Calculated properties

Compound  Space group  Case  Method  Remark  Result
Ba2WO4  I4/mmm, #139  -  r²SCAN  without LO-TO splitting  ω_max(Γ) 599 1/cm
SrPdSb  P-6m2, #187  -  r²SCAN  -  DOS near E_F (about ±0.2 eV) 0.504 states/eV per atom; Fermi velocity averaged over the Fermi surface 6.092 10⁵ m/s
ordered InP0.2Sb0.8  I-4, #82  -  GGA-PBEsol  -  atomic volume 32.5 A^3/atom
BeHgMgSe3  Imm2, #44  -  r²SCAN  -  electron band mass 0.16 m0
Rb2CuBi  Cmcm, #63  -  r²SCAN  -  formation enthalpy -0.29 eV per atom
Ba2CaGeTe4  P2/m  -  ωB97X  -  calculated E_gap 6.45 eV
MgZr2Rh  P4mm  +1.5% uniaxial strain along [110]  r²SCAN  -  DOS near E_F (about ±0.2 eV) 0.464 states/eV per atom; Fermi velocity averaged over the Fermi surface 4.222 10⁵ m/s; energy difference ΔE with respect to the unstrained lattice 1.665 meV/atom; axial stress under uniaxial loading (tensile positive) 1.872 GPa
Ga2BP3  Cmc21, #36  -  GGA-PBEsol  without LO-TO splitting  ω_max(Γ) 702 1/cm
Ti2TaZrN4  I4/mmm, #139  -  MACE-MPA-0 (machine-learned potential)  without LO-TO splitting  ω_max(Γ) 578 1/cm
Ba2V3O9  P21, #4  +1.5% uniaxial strain along [001]  HSE06  -  calculated E_gap 2.84 eV
SrZnInGa2  Imm2  -  r²SCAN  -  ρ(300 K) 14.9 μΩ·cm
cadmium metaarsenate  P-31m, #162  -  r²SCAN  -  single-crystal elastic constant C33 177.3 GPa; single-crystal elastic constant C44 46.13 GPa; Poisson's ratio (Hill) 0.301; longitudinal wave speed c_L in a polycrystal 6.463 km/s; transverse sound velocity v_t of the polycrystalline aggregate 3.446 km/s; θ_D from the mean sound velocity 513.4 K
ErHBr2  P63/mmc, #194  -  r2SCAN+D3(BJ)  -  total magnetic moment per atom 0.75 Bohr magnetons per atom
SbSeCl  R3m  -  r2SCAN+D3(BJ)  -  formation enthalpy -0.60 eV per atom
Y5C  R-3m, #166  on the lattice of La5C  HISS  -  calculated E_gap 0.00 eV
PtAu5  C2/m, #12  -  r2SCAN+SOC  -  DOS near E_F (about ±0.2 eV) 0.333 states/eV per atom